Relaxed structures from a DFT study of Ga on As's site near the interface of Al2O3 on As-terminated GaAs(001)

They can include metastable forms and reference structures, such as a clean host or a free molecule. Learned potentials proposed many of the starting structures, and made any amorphous part.

A periodic cell (Al56As55Ga49H4O78), relaxed in r2SCAN:
242
Lattice="11.3358 0 0 0 11.3358 0 -0.0883 -0.3394 31.3893" pbc="T T T"
As 9.65 3.457 0.084
As 1.097 6.658 0.253
As 7.456 7.212 0.309
As 10.267 10.262 0.411
As 3.839 3.945 0.518
H 0.054 5.586 0.513
As 4.87 10.171 0.669
As 6.56 0.636 0.873
Ga 8.597 5.327 1.45
Ga 11.206 8.326 1.619
Ga 2.807 -0.015 1.8
Ga 5.51 2.71 1.928
Ga 11.037 2.838 1.907
Ga 2.629 5.558 1.852
Ga 5.91 8.252 1.873
Ga 8.589 10.984 1.977
As 7.132 4.086 3.105
As 9.885 6.81 3.094
As 4.239 6.922 3.135
As 1.416 9.71 3.067
As 9.889 1.218 3.319
As 1.351 4.017 3.271
As 4.219 1.22 3.398
As 7.166 9.632 3.431
Ga 5.648 5.458 4.549
Ga 11.273 5.483 4.626
Ga 2.835 8.338 4.565
Ga 0.034 11.081 4.609
Ga 2.769 2.626 4.74
Ga 8.448 2.663 4.663
Ga 8.57 8.145 4.699
Ga 5.694 11.11 4.736
As 4.249 4.064 6.041
As 1.429 6.879 5.999
As 9.965 9.653 6.045
As 1.378 1.157 6.096
As 7.095 1.214 6.103
As 9.885 4.054 6.072
As 7.053 6.804 6.066
As 4.222 9.692 6.072
Ga 5.639 2.623 7.475
Ga 11.29 2.592 7.476
Ga 8.459 5.414 7.508
Ga 2.82 5.463 7.458
Ga 0.024 8.249 7.464
Ga 5.646 8.257 7.464
Ga 2.816 11.094 7.51
Ga 8.529 11.081 7.462
As 4.244 1.191 8.891
As 9.907 1.161 8.909
As 1.4 4.008 8.865
As 7.053 3.997 8.918
As 9.911 6.845 8.87
As 4.236 6.854 8.898
As 1.409 9.646 8.905
As 7.083 9.67 8.868
Ga 2.813 2.592 10.305
Ga 8.468 2.567 10.319
Ga 5.649 5.436 10.313
Ga 11.299 5.403 10.286
Ga 2.816 8.245 10.333
Ga 8.489 8.238 10.294
Ga -0.024 11.042 10.309
Ga 5.678 11.106 10.29
As 1.403 1.123 11.684
As 4.236 4.025 11.714
As 9.851 4.023 11.716
As 1.391 6.785 11.717
As 7.093 6.819 11.737
As 9.874 9.637 11.738
As 4.251 9.692 11.694
As 7.092 1.144 11.757
Ga 11.252 2.519 13.018
Ga 5.688 2.634 13.107
Ga 11.264 8.155 13.112
Ga 5.684 8.29 13.081
Ga 2.84 11.084 13.141
Ga 2.798 5.384 13.17
Ga 8.451 5.397 13.243
Ga 8.49 11.043 13.214
As 1.358 3.832 14.439
As 9.952 1.149 14.541
As 4.262 1.256 14.493
As 4.293 6.88 14.498
As 1.385 9.563 14.454
As 7.037 9.604 14.621
As 7.039 3.948 14.683
As 9.914 6.788 14.665
Ga 5.655 -0.147 15.909
Ga 11.223 5.088 15.911
Ga 2.823 8.234 15.913
Ga 0.113 11.034 15.903
Ga 2.796 2.557 15.996
Ga 5.486 5.366 16.014
Ga 8.53 2.475 16.08
Ga 8.544 8.276 16.112
As 1.912 6.122 17.003
As 9.585 10.192 17.146
As 3.694 10.252 17.155
As 1.847 0.665 17.406
As 3.698 4.405 17.436
As 10.133 3.613 17.498
As 7.073 6.717 17.474
As 7.036 1.063 17.554
H 5.94 2.148 17.744
H 1.432 6.363 18.415
Al 8.683 5.204 18.587
Al 10.035 9.832 19.404
Al 4.231 10.286 19.5
O 9.741 6.081 19.686
Al 6.383 7.414 19.672
O 10.891 8.315 19.945
O 5.067 8.765 20.014
O 5.301 0.304 20.111
O 8.401 10.126 20.11
O 8.159 4.326 20.159
O 2.205 7.478 20.233
O 2.567 10.302 20.195
Al 7.254 0.121 20.271
O 2.707 1.968 20.304
O 5.084 6.282 20.31
Al 1.456 0.559 20.417
Al 1.178 9.057 20.399
O 0.052 10.635 20.42
O 5.445 3.251 20.469
O 8.236 1.589 20.566
Al 4.418 1.795 20.619
O 0.236 1.947 20.616
O 0.341 4.616 20.668
Al 3.923 7.568 20.658
O 7.749 7.727 20.743
Al 7.217 3.056 20.827
O 2.818 4.657 20.794
Al 1.54 5.895 20.818
Al 9.87 4.726 20.921
Al 9.595 7.393 20.9
Al 1.52 3.25 20.966
Al 4.578 4.758 21.1
Al 9.964 1.625 21.289
Al 7.887 9.216 21.805
O 9.662 3.231 22.073
O 9.61 8.875 22.137
O 7.199 10.883 22.112
O 9.735 6.03 22.161
O 1.059 9.035 22.183
O 1.714 0.589 22.302
O 4.356 1.628 22.391
O 3.753 7.751 22.394
Al 10.932 10.102 22.4
O 10.109 0.363 22.506
O 1.348 6.36 22.547
O 6.975 2.823 22.607
O 4.834 4.952 22.767
O 1.482 3.404 22.919
Al 3.321 0.311 23.043
Al 2.087 7.92 23.04
O 4.166 10.22 23.015
O 6.725 8.483 23.114
Al 4.987 8.775 23.191
Al 8.553 2.981 23.427
Al 5.554 2.237 23.505
Al 1.301 1.762 23.619
Al 1.331 5.027 23.722
Al 7.53 0.076 23.775
Al 9.55 5.87 23.877
O 8.574 1.462 24.249
O 11.237 10.319 24.211
O 5.991 0.716 24.386
O 8.512 4.446 24.355
O 8.747 7.319 24.437
O 2.662 1 24.544
Al 4.649 5.053 24.488
Al 10.028 0.357 24.556
O 11.21 1.79 24.603
O 2.772 5.561 24.621
O 8.688 10.313 24.567
O 11.101 5.324 24.65
Al 6.802 7.578 24.749
O 2.107 8.554 24.709
O 5.07 3.308 24.752
O 5.007 8.161 24.858
O 6.309 5.881 25.05
Al 9.11 8.793 25.363
Al 0.762 9.5 25.451
Al 7.532 4.839 25.816
Al 3.627 8.789 25.75
Al 5.509 0.195 26.035
O 4.1 10.462 26.064
O 7.552 8.423 26.246
Al 2.811 0.639 26.318
O 10.711 8.652 26.289
Al 11.22 1.969 26.399
Al 2.754 5.825 26.417
O 10.257 0.456 26.497
Al 4.881 3.241 26.524
O 4.167 4.824 26.474
Al 10.8 5.067 26.479
O 8.986 5.595 26.607
O 1.69 10.429 26.608
O 4.462 1.515 26.681
O 1.63 2.069 26.662
O 6.959 -0.081 26.854
O 6.632 3.698 26.885
O 3.234 7.502 26.905
O 10.497 3.432 26.988
O 1.127 5.483 26.962
Al 7.623 8.263 27.974
Al 10.995 8.511 28.138
Al 10.263 0.211 28.28
O 2.589 0.662 28.436
Al 1.76 2.36 28.433
Al 8.815 5.588 28.393
Al 1.852 10.405 28.42
O 7.351 6.593 28.469
Al 6.899 0.098 28.561
O 3.575 2.955 28.585
O 1.049 7.548 28.604
O 9.297 8.452 28.624
O 0.088 10.184 28.642
O 11.174 1.678 28.665
Al 6.819 3.464 28.681
O 10.529 5.495 28.664
Al 3.021 7.557 28.704
O 6.219 1.846 28.943
O 8.481 3.941 28.884
Al 1.019 5.658 28.895
O 5.142 11.002 28.88
O 8.7 -0.126 29.047
Al 10.512 3.449 29.042
O 2.891 5.763 28.993
Al 4.346 1.272 29.07
O 1.004 3.814 29.143
O 3.037 9.31 29.093
O 6.968 9.367 29.209
O 5.627 4.705 29.308
O 4.823 7.622 29.309
Al 3.877 4.379 29.599
Al 4.87 9.431 29.643
Al 6.073 6.399 29.752
Al 8.66 9.59 29.996
H 6.831 0.548 30.817
Ga 3.156 1.258 31.373

A periodic cell (Al56As55Ga49H4O78, charge -1, net moment 1 μB), relaxed in r2SCAN:
242
Lattice="11.3358 0 0 0 11.3358 0 -0.0883 -0.3394 31.3893" pbc="T T T"
As 9.616 3.42 0.241
As 3.632 3.568 0.28
As 1.114 6.576 0.28
As 7.491 7.262 0.35
Ga 0.879 0.455 0.377
H 0.048 5.52 0.524
As 10.232 10.118 0.538
As 4.868 10.191 0.713
As 6.566 0.626 0.916
Ga 8.546 5.293 1.486
Ga 11.297 2.388 1.684
Ga 2.677 5.3 1.713
Ga 11.278 8.169 1.732
Ga 5.383 2.712 1.756
Ga 5.869 8.198 1.884
Ga 2.817 11.145 1.897
Ga 8.55 10.966 2.096
As 7.048 3.99 3.061
As 9.843 6.73 3.135
As 4.201 6.779 3.069
As 1.302 3.881 3.192
As 1.401 9.568 3.193
As 4.178 1.212 3.34
As 9.892 1.192 3.345
As 7.114 9.562 3.463
Ga 5.618 5.369 4.519
Ga 8.389 2.588 4.622
Ga 11.264 5.337 4.571
Ga 2.82 8.141 4.591
Ga 11.307 11.006 4.635
Ga 2.712 2.583 4.698
Ga 8.533 8.077 4.72
Ga 5.619 11.061 4.706
As 4.213 3.985 6.031
As 9.842 3.964 6.048
As 1.377 6.736 6.012
As 4.184 9.594 6.045
As 1.36 1.084 6.085
As 7.041 1.145 6.085
As 7.014 6.716 6.06
As 9.923 9.574 6.074
Ga 11.256 2.511 7.45
Ga 5.62 8.185 7.447
Ga 5.602 2.553 7.46
Ga 8.437 5.334 7.488
Ga 2.792 5.362 7.463
Ga -0.003 8.155 7.455
Ga 2.784 11.007 7.485
Ga 8.476 11.015 7.451
As 4.213 1.111 8.876
As 9.871 1.091 8.895
As 1.362 3.92 8.866
As 7.025 3.925 8.905
As 4.206 6.783 8.886
As 9.88 6.765 8.867
As 1.379 9.568 8.893
As 7.048 9.597 8.867
Ga 2.784 2.51 10.29
Ga 8.444 2.502 10.304
Ga 11.274 5.331 10.277
Ga 5.627 5.372 10.293
Ga 2.792 8.176 10.319
Ga 8.464 8.171 10.283
Ga 5.649 11.04 10.28
Ga 11.282 10.972 10.286
As 1.374 1.05 11.674
As 7.069 1.081 11.746
As 4.211 3.959 11.693
As 9.824 3.96 11.709
As 1.366 6.721 11.708
As 7.066 6.756 11.728
As 4.224 9.627 11.687
As 9.851 9.573 11.727
Ga 11.233 2.461 13.001
Ga 5.669 2.581 13.088
Ga 11.244 8.097 13.101
Ga 5.663 8.233 13.071
Ga 2.818 11.021 13.13
Ga 2.783 5.325 13.15
Ga 8.43 5.343 13.23
Ga 8.474 10.988 13.199
As 1.343 3.777 14.422
As 1.367 9.503 14.448
As 9.936 1.098 14.527
As 4.246 1.204 14.472
As 4.27 6.823 14.492
As 7.021 9.551 14.607
As 7.018 3.899 14.67
As 9.892 6.736 14.657
Ga 11.213 5.039 15.89
Ga 2.814 8.19 15.911
Ga 0.098 10.986 15.887
Ga 5.65 11.149 15.889
Ga 2.782 2.504 15.976
Ga 5.47 5.316 16.007
Ga 8.516 2.434 16.061
Ga 8.525 8.232 16.106
As 1.9 6.069 17
As 3.696 10.211 17.137
As 9.565 10.155 17.126
As 1.841 0.618 17.382
As 3.684 4.351 17.425
As 7.029 1.032 17.531
As 10.12 3.578 17.478
As 7.047 6.68 17.48
H 5.931 2.118 17.705
H 1.397 6.279 18.416
Al 8.697 5.196 18.559
Al 10.044 9.839 19.387
Al 4.255 10.258 19.481
O 9.749 6.099 19.645
Al 6.4 7.385 19.695
O 10.909 8.32 19.914
O 5.08 8.726 19.985
O 5.32 0.285 20.079
O 8.194 4.33 20.128
O 8.416 10.126 20.097
O 2.588 10.295 20.145
O 2.741 1.979 20.235
O 2.254 7.486 20.188
Al 7.276 0.116 20.282
Al 1.497 0.554 20.387
O 5.49 3.248 20.41
O 5.137 6.251 20.431
Al 1.203 9.061 20.352
O 0.08 10.638 20.374
O 8.257 1.595 20.555
Al 4.455 1.794 20.558
O 0.272 1.944 20.602
O 0.368 4.616 20.582
Al 1.566 5.899 20.727
Al 3.954 7.55 20.68
Al 7.256 3.067 20.808
O 2.859 4.669 20.771
O 7.751 7.733 20.758
Al 1.548 3.256 20.909
Al 9.9 4.744 20.886
Al 9.6 7.409 20.868
Al 4.603 4.696 21.126
Al 9.992 1.645 21.276
Al 7.878 9.215 21.845
O 9.706 3.261 22.047
O 9.74 6.05 22.12
O 9.614 8.872 22.108
O 1.075 9.032 22.127
O 7.209 10.899 22.099
O 1.822 0.591 22.248
O 4.417 1.708 22.328
O 10.135 0.353 22.45
O 1.358 6.352 22.449
O 3.776 7.709 22.413
Al 10.939 10.084 22.353
O 7.025 2.929 22.586
O 1.508 3.43 22.849
O 4.85 4.541 22.845
O 4.195 10.235 22.894
Al 3.45 0.377 23.009
Al 2.08 7.895 22.986
O 6.693 8.497 23.148
Al 4.952 8.788 23.252
Al 5.466 2.611 23.438
Al 8.591 3.064 23.415
Al 1.392 1.777 23.517
Al 1.339 5.053 23.65
Al 7.512 0.208 23.732
Al 9.548 5.952 23.843
O 8.651 1.526 24.187
O 11.194 10.27 24.152
O 6.014 0.933 24.333
O 8.53 4.523 24.358
O 8.762 7.389 24.437
Al 10.051 0.363 24.483
O 2.772 1.124 24.475
O -0.01 1.712 24.499
O 8.649 10.387 24.534
Al 4.62 5.059 24.593
O 11.13 5.424 24.556
O 2.757 5.587 24.579
O 2.062 8.458 24.638
Al 6.748 7.655 24.815
O 4.992 3.326 24.944
O 4.929 8.219 24.919
O 6.319 5.924 25.023
Al 9.123 8.874 25.342
Al 0.778 9.487 25.375
Al 7.554 4.901 25.848
Al 3.476 8.99 25.794
O 4.26 10.578 25.91
Al 5.609 0.358 25.97
Al 2.86 0.535 26.176
Al -0.021 1.965 26.259
Al 10.846 5.08 26.348
O 7.581 8.489 26.266
O 10.732 8.732 26.277
O 1.93 10.318 26.343
Al 2.717 6.002 26.384
O 10.316 0.497 26.45
O 4.162 5.039 26.464
O 10.602 3.442 26.648
O 9.057 5.631 26.634
Al 4.768 3.391 26.728
O 4.458 1.507 26.796
O 1.669 1.835 26.797
O 6.995 0.046 26.883
O 3.156 7.66 26.941
O 6.601 3.841 26.958
O 1.102 5.592 26.963
Al 7.729 8.354 27.999
Al 11.125 8.696 28.105
Al 10.32 0.333 28.234
O 3.858 3.163 28.392
Al 8.882 5.599 28.418
O 7.462 6.689 28.515
Al 6.944 0.129 28.602
Al 1.6 2.297 28.554
O 9.415 8.597 28.613
O 0.204 10.364 28.602
Al 4.442 1.397 28.711
O 11.107 1.832 28.739
Al 6.835 3.55 28.738
O 1.034 7.604 28.668
Al 2.967 7.69 28.741
O 8.51 3.968 28.921
O 10.553 5.429 28.86
Al 1.036 5.712 28.917
O 5.146 -0.247 28.954
O 2.66 0.894 29
O 6.257 1.906 28.955
O 2.909 5.874 29.031
O 8.788 0.006 29.058
O 1.082 3.858 29.199
O 7.1 9.509 29.204
O 4.862 7.759 29.276
O 2.977 9.413 29.311
Al 10.532 3.552 29.411
O 5.686 4.839 29.389
Al 3.922 4.476 29.615
Al 1.773 10.726 29.584
Al 4.786 9.53 29.703
Al 6.121 6.539 29.756
Al 8.793 9.737 29.943
H 6.888 0.438 30.855

A periodic cell (Al56As55Ga49H4O78, charge -1, net moment 1 μB), relaxed in r2SCAN:
242
Lattice="11.3358 0 0 0 11.3358 0 -0.0883 -0.3394 31.3893" pbc="T T T"
As 1.049 6.605 0.236
As 9.402 3.359 0.382
As 3.749 3.713 0.374
As 7.511 7.316 0.351
As 10.258 10.245 0.402
H 0.001 5.557 0.55
As 4.826 10.244 0.652
As 6.56 0.658 0.894
Ga 8.515 5.39 1.546
Ga 2.736 0.115 1.614
Ga 11.211 8.324 1.616
Ga 11.299 2.594 1.711
Ga 2.646 5.451 1.748
Ga 5.438 2.684 1.88
Ga 5.86 8.304 1.852
Ga 8.598 10.987 1.981
As 1.428 9.748 2.994
As 7.047 4.071 3.1
As 9.876 6.831 3.112
As 4.217 6.882 3.057
As 1.313 4.023 3.24
As 4.127 1.228 3.333
As 9.94 1.225 3.27
As 7.137 9.65 3.42
Ga 5.604 5.453 4.534
Ga 2.809 8.329 4.477
Ga 8.458 2.654 4.585
Ga 11.269 5.482 4.603
Ga 0.018 11.057 4.567
Ga 2.726 2.648 4.696
Ga 8.538 8.16 4.689
Ga 5.635 11.131 4.674
As 7.073 1.222 6.038
As 9.868 4.045 6.035
As 4.214 4.059 6.027
As 7.026 6.798 6.043
As 1.417 6.888 5.968
As 4.196 9.676 6.016
As 9.948 9.651 6.031
As 1.359 1.149 6.061
Ga 5.629 2.622 7.433
Ga 11.27 2.579 7.437
Ga 2.796 5.466 7.431
Ga 0.009 8.245 7.437
Ga 5.623 8.259 7.426
Ga 8.497 11.086 7.414
Ga 8.444 5.405 7.471
Ga 2.798 11.085 7.462
As 1.378 4 8.836
As 9.898 6.833 8.842
As 7.065 9.666 8.837
As 4.235 1.18 8.851
As 9.882 1.156 8.877
As 7.039 3.99 8.89
As 4.219 6.854 8.873
As 1.396 9.643 8.88
Ga 2.801 2.582 10.264
Ga 8.454 2.56 10.292
Ga 5.636 5.432 10.282
Ga 11.283 5.393 10.261
Ga 2.802 8.242 10.308
Ga 8.475 8.232 10.26
Ga 11.294 11.038 10.275
Ga 5.664 11.1 10.259
As 1.392 1.115 11.655
As 7.082 1.132 11.733
As 4.225 4.013 11.684
As 9.838 4.013 11.696
As 1.379 6.776 11.694
As 7.082 6.813 11.713
As 9.865 9.625 11.711
As 4.242 9.685 11.674
Ga 11.243 2.508 12.993
Ga 5.679 2.623 13.079
Ga 2.79 5.374 13.142
Ga 11.255 8.146 13.092
Ga 5.677 8.283 13.063
Ga 2.831 11.077 13.116
Ga 8.44 5.389 13.219
Ga 8.482 11.029 13.189
As 1.352 3.819 14.415
As 1.381 9.554 14.437
As 9.947 1.131 14.518
As 4.259 1.245 14.471
As 4.286 6.868 14.48
As 9.905 6.776 14.648
As 7.034 9.593 14.61
As 7.03 3.935 14.66
Ga 5.654 -0.153 15.896
Ga 11.217 5.073 15.888
Ga 2.823 8.229 15.899
Ga 0.116 11.028 15.891
Ga 2.788 2.541 15.973
Ga 5.477 5.35 15.995
Ga 8.521 2.454 16.054
Ga 8.543 8.265 16.108
As 1.904 6.111 16.983
As 9.593 10.18 17.143
As 3.699 10.246 17.151
As 1.853 0.659 17.394
As 3.688 4.392 17.417
As 7.032 1.057 17.546
As 10.135 3.581 17.468
As 7.072 6.681 17.464
H 5.938 2.143 17.73
H 1.414 6.343 18.394
Al 8.688 5.16 18.57
Al 10.065 9.824 19.404
Al 4.251 10.267 19.501
O 9.768 6.041 19.641
Al 6.391 7.373 19.667
O 10.913 8.292 19.915
O 5.08 8.73 19.992
O 5.325 0.275 20.142
O 8.425 10.107 20.104
O 8.185 4.288 20.154
O 2.233 7.449 20.2
O 2.594 10.272 20.206
Al 7.278 0.096 20.297
O 2.744 1.919 20.35
O 5.109 6.247 20.36
Al 1.198 9.025 20.393
O 0.091 10.605 20.418
Al 1.5 0.511 20.501
O 5.475 3.217 20.511
O 8.263 1.559 20.592
O 0.374 4.577 20.649
Al 4.453 1.759 20.689
O 0.277 1.898 20.668
Al 3.94 7.542 20.659
O 7.771 7.699 20.706
O 2.851 4.619 20.797
Al 1.576 5.862 20.785
Al 9.612 7.361 20.848
Al 7.252 3.03 20.865
Al 9.901 4.689 20.894
Al 1.551 3.214 20.985
Al 4.601 4.719 21.155
Al 9.996 1.579 21.326
Al 7.903 9.175 21.796
O 9.694 3.201 22.076
O 9.749 6.011 22.102
O 9.625 8.824 22.106
O 7.226 10.849 22.114
O 1.076 8.993 22.175
O 1.786 0.55 22.376
O 3.765 7.748 22.388
Al 10.939 10.022 22.435
O 10.141 0.291 22.515
O 4.395 1.632 22.465
O 1.404 6.337 22.505
O 7.017 2.811 22.646
O 4.823 4.842 22.836
O 1.505 3.374 22.923
O 4.197 10.218 23.049
Al 2.105 7.895 23.056
O 6.728 8.445 23.073
Al 3.382 0.321 23.164
Al 5 8.76 23.191
Al 8.606 2.968 23.458
Al 5.593 2.271 23.577
Al 1.348 1.744 23.652
Al 1.374 5.018 23.685
Al 7.566 0.058 23.769
Al 9.559 5.888 23.814
O 8.628 1.428 24.244
O 11.22 10.193 24.245
O 8.545 4.467 24.323
O 6.035 0.7 24.403
O 8.76 7.323 24.393
O 11.137 5.379 24.53
Al 10.056 0.275 24.58
O -0.063 1.652 24.614
Al 4.676 5.021 24.573
O 2.757 5.53 24.649
O 8.69 10.274 24.572
O 2.698 1.055 24.653
Al 6.824 7.563 24.725
O 2.12 8.517 24.724
O 5.027 8.137 24.843
O 5.135 3.279 24.883
O 6.357 5.869 25.031
Al 9.147 8.752 25.384
Al 0.755 9.416 25.525
Al 7.603 4.863 25.816
Al 3.649 8.753 25.758
Al 5.535 0.122 26.017
O 4.121 10.419 26.077
O 7.551 8.403 26.207
Al 10.824 5.018 26.287
O 10.72 8.547 26.327
Al 2.747 0.633 26.446
Al 11.155 1.939 26.394
O 10.246 0.379 26.516
O 4.216 4.892 26.451
Al 2.737 5.809 26.459
O 10.369 3.418 26.579
O 9.062 5.641 26.57
O 1.695 10.396 26.629
O 4.543 1.458 26.729
Al 4.908 3.298 26.694
O 6.934 -0.196 26.913
O 3.29 7.469 26.907
O 1.493 1.982 26.951
O 6.709 3.809 26.954
O 1.069 5.493 26.963
Al 7.585 8.358 27.942
Al 10.213 0.064 28.292
Al 8.931 5.774 28.338
Al 10.95 8.248 28.255
O 2.746 0.576 28.424
O 4.011 3.068 28.408
O 7.403 6.668 28.454
Al 1.884 10.322 28.451
Al 6.949 0.177 28.598
Al 4.459 1.332 28.622
O 10.513 6.398 28.646
O 1.257 7.628 28.638
O 9.217 8.687 28.561
Al 6.963 3.569 28.72
Al 3.1 7.534 28.716
O 0.106 10.105 28.667
O 10.836 1.676 28.755
Al 1.319 2.208 28.821
O 6.415 1.916 28.867
O 8.672 4.111 28.922
Al 0.94 5.747 28.893
O 2.889 5.68 28.95
O 5.214 -0.193 29.058
O 8.655 -0.113 29.131
O 0.521 3.941 29.129
O 3.178 9.314 29.054
O 6.874 9.346 29.247
O 5.777 4.765 29.435
O 4.852 7.589 29.369
Al 10.229 3.246 29.551
Al 4.006 4.393 29.568
Al 4.938 9.461 29.648
Al 6.18 6.472 29.79
Al 8.59 9.589 30.035
H 6.804 0.645 30.852
Ga 1.812 1.634 31.356

A periodic cell (Al56As55Ga49H4O78, charge +2), relaxed in HSE06:
242
Lattice="11.3358 0 0 0 11.3358 0 -0.0883 -0.3394 31.3893" pbc="T T T"
As 10.487 3.387 0.062
As 1.044 6.688 0.282
As 7.348 7.422 0.341
As 3.546 3.783 0.402
H 11.296 5.674 0.611
As 9.922 10.132 0.589
As 4.57 10.322 0.666
As 6.364 0.633 0.907
Ga 10.425 1.178 0.891
Ga 1.387 2.636 1.107
Ga 2.486 0.265 1.835
Ga 5.257 2.693 1.836
Ga 8.194 5.722 1.847
Ga 11.298 8.314 1.768
Ga 2.592 5.564 1.872
Ga 5.638 8.362 1.859
Ga 8.245 10.92 2.231
As 6.932 4.03 3.068
As 4.153 6.919 3.144
As 1.378 9.772 3.13
As 1.35 3.959 3.244
As 9.851 6.886 3.199
As 9.786 1.17 3.261
As 4.1 1.239 3.414
As 6.899 9.519 3.558
Ga 8.379 2.665 4.604
Ga 11.212 5.37 4.61
Ga 5.544 5.464 4.596
Ga 2.75 8.312 4.611
Ga 11.25 11.065 4.64
Ga 2.724 2.686 4.797
Ga 8.47 8.165 4.814
Ga 5.537 11.119 4.803
As 1.334 6.824 5.983
As 1.299 1.163 6.085
As 7.027 1.221 6.073
As 9.794 4.014 6.062
As 4.203 4.069 6.112
As 6.972 6.77 6.112
As 4.106 9.674 6.124
As 9.878 9.669 6.104
Ga 5.6 2.613 7.512
Ga 11.217 2.566 7.495
Ga 8.394 5.379 7.542
Ga 2.742 5.462 7.501
Ga 5.565 8.249 7.507
Ga 11.285 8.212 7.481
Ga 2.701 11.091 7.546
Ga 8.435 11.099 7.502
As 4.179 1.174 8.893
As 9.836 1.155 8.937
As 1.325 3.991 8.878
As 4.164 6.845 8.931
As 9.846 6.817 8.886
As 1.326 9.617 8.924
As 7.01 9.662 8.89
As 7.004 3.972 8.958
Ga 2.756 2.577 10.319
Ga 5.591 5.422 10.34
Ga 11.241 5.386 10.318
Ga 8.428 8.224 10.313
Ga 11.242 11.022 10.335
Ga 5.608 11.096 10.319
Ga 8.418 2.554 10.372
Ga 2.75 8.239 10.371
As 1.354 1.103 11.694
As 4.183 4.003 11.728
As 1.339 6.764 11.743
As 4.193 9.682 11.722
As 7.035 1.121 11.784
As 9.804 4.012 11.751
As 7.042 6.801 11.754
As 9.816 9.616 11.757
Ga 11.216 2.505 13.039
Ga 5.639 2.62 13.133
Ga 11.212 8.139 13.133
Ga 5.64 8.277 13.097
Ga 2.76 5.365 13.193
Ga 8.443 11.025 13.242
Ga 2.792 11.078 13.172
Ga 8.402 5.384 13.274
As 4.222 1.243 14.527
As 1.333 3.808 14.462
As 4.261 6.855 14.512
As 1.347 9.542 14.468
As 9.921 1.128 14.556
As 7.001 9.579 14.64
As 7.001 3.924 14.71
As 9.874 6.77 14.687
Ga 5.629 -0.171 15.923
Ga 11.194 5.072 15.918
Ga 2.788 8.208 15.914
Ga 0.075 11.005 15.919
Ga 2.763 2.543 16.038
Ga 5.453 5.347 16.035
Ga 8.513 2.457 16.101
Ga 8.512 8.258 16.136
As 1.885 6.108 17.011
As 3.665 10.221 17.147
As 9.527 10.2 17.151
As 1.831 0.615 17.427
As 10.139 3.582 17.506
As 3.658 4.411 17.46
As 7.056 6.682 17.495
As 7.027 1.032 17.568
H 5.93 2.111 17.781
H 1.407 6.38 18.419
Al 8.711 5.199 18.566
Al 10.082 9.815 19.384
Al 4.265 10.221 19.474
O 9.773 6.086 19.659
Al 6.428 7.365 19.714
O 10.949 8.306 19.933
O 5.09 8.697 20.02
O 5.327 0.245 20.069
O 8.208 4.322 20.138
O 8.459 10.11 20.108
Al 7.306 0.104 20.215
O 2.755 1.977 20.231
O 2.267 7.465 20.246
O 2.609 10.277 20.17
Al 1.5 0.552 20.32
O 5.508 3.209 20.397
Al 1.23 9.051 20.388
O 0.092 10.623 20.403
O 8.3 1.569 20.539
Al 4.468 1.757 20.522
O 5.168 6.226 20.463
O 0.284 1.944 20.571
O 0.392 4.619 20.63
Al 3.972 7.51 20.699
Al 7.282 3.031 20.771
O 2.868 4.667 20.819
Al 1.58 5.896 20.803
O 7.8 7.724 20.751
Al 1.563 3.242 20.906
Al 9.915 4.725 20.877
Al 9.639 7.393 20.877
Al 4.622 4.656 21.099
Al 10.019 1.629 21.254
Al 7.948 9.228 21.789
O 9.725 3.236 22.042
O 9.776 6.023 22.131
O 9.667 8.875 22.13
O 7.236 10.88 22.074
O 1.782 0.575 22.216
O 1.115 9.04 22.171
O 4.416 1.638 22.297
O 3.811 7.688 22.444
Al 10.989 10.106 22.359
O 10.195 0.383 22.493
O 1.375 6.372 22.534
O 7.042 2.858 22.552
O 4.873 4.453 22.82
Al 3.409 0.321 22.926
O 1.506 3.393 22.861
Al 2.126 7.93 23.033
O 4.182 10.188 22.998
O 6.777 8.467 23.106
Al 5.047 8.772 23.178
Al 5.477 2.551 23.366
Al 8.595 3.007 23.378
Al 1.335 1.739 23.504
Al 7.543 0.165 23.702
Al 1.351 5.005 23.654
Al 9.577 5.868 23.835
O 8.646 1.497 24.206
O -0.064 10.313 24.194
O 6.017 0.831 24.304
O 2.74 1.039 24.415
O 8.54 4.451 24.352
O 8.805 7.313 24.446
Al 10.069 0.371 24.485
Al 4.655 4.975 24.54
O 8.696 10.355 24.521
O -0.013 1.758 24.595
O 11.126 5.289 24.602
O 2.806 5.534 24.56
Al 6.859 7.571 24.731
O 2.141 8.588 24.712
O 5.073 3.255 24.902
O 5.076 8.172 24.859
O 6.327 5.859 24.997
Al 9.156 8.84 25.307
Al 0.81 9.558 25.459
Al 3.683 8.801 25.702
Al 7.541 4.822 25.811
Al 5.585 0.225 25.894
O 4.144 10.494 25.952
Al 2.887 0.588 26.095
O 7.628 8.409 26.239
Al 2.744 5.881 26.336
O 10.76 8.711 26.289
O 10.315 0.436 26.449
Al 0.011 1.905 26.38
Al 10.822 5.017 26.395
O 4.16 4.896 26.466
O 9.019 5.516 26.641
O 1.756 10.522 26.64
O 4.496 1.443 26.742
O 1.782 1.94 26.675
Al 4.83 3.29 26.655
O 6.949 -0.087 26.828
O 1.123 5.528 26.904
O 3.241 7.536 26.869
O 10.62 3.388 26.964
O 6.608 3.778 26.965
Al 7.707 8.237 27.96
Al 11.058 8.54 28.111
Al 10.324 0.211 28.206
Al 1.852 2.304 28.425
O 3.773 3.005 28.429
Al 8.859 5.498 28.427
Al 6.941 0.023 28.531
O -0.006 1.627 28.541
O 7.43 6.587 28.532
Al 1.895 10.534 28.47
Al 4.49 1.277 28.638
O 1.063 7.531 28.591
O 9.376 8.466 28.639
Al 6.823 3.482 28.733
O 10.577 5.378 28.725
Al 3.019 7.58 28.66
O 0.14 10.205 28.665
O 2.687 0.748 28.846
Al 1.052 5.655 28.815
O 6.252 1.829 28.909
O 5.165 11.002 28.92
O 8.775 -0.079 29.011
Al 10.687 3.394 28.955
O 1.178 3.807 29.026
O 8.478 3.904 29.005
O 2.906 5.802 29.001
O 3.011 9.332 29.056
O 7.066 9.419 29.137
O 4.832 7.677 29.291
O 5.623 4.727 29.429
Al 3.851 4.389 29.57
Al 4.758 9.465 29.678
Al 6.075 6.445 29.75
Al 8.711 9.651 29.9
H 6.798 0.431 30.878
